compound & space group & theory & magnetic moment per atom [μB/atom] \\
\hline
CaMgMo6Se8 & P-1, No. 2 & r2SCAN meta-GGA & 0.00 \\
Sc2Ga4O9 & C2/m, No. 12 & HSE06 hybrid DFT & 0.00 \\
SrPH & R3m, No. 160 & r²SCAN+rVV10 & 0.00 \\
LaFe2P2 & I4/mmm, No. 139 & r2SCAN meta-GGA & 0.00 \\
CuZn14Al9V8N32 & P1, No. 1 & r2SCAN meta-GGA & 0.00 \\
PbMg15Te16 & I-43m, No. 217 & r2SCAN meta-GGA & 0.00 \\
Y7Co6Al5 & Pmn2_1, No. 31 & r2SCAN meta-GGA & 0.00 \\
CuZr2N3 & R-3m, No. 166 & HSE06 hybrid DFT & 0.00 \\
Sr3ONF & Pnma, No. 62 & HSE06 hybrid DFT & 0.00 \\
Ca5MgSnO8 & Immm, No. 71 & HSE06 hybrid DFT & 0.00 \\
CaSnAs2 & R-3m & r²SCAN+rVV10 & 0.00 \\
Ba2CdHfO5 & Pmma, No. 51 & r2SCAN meta-GGA & 0.00 \\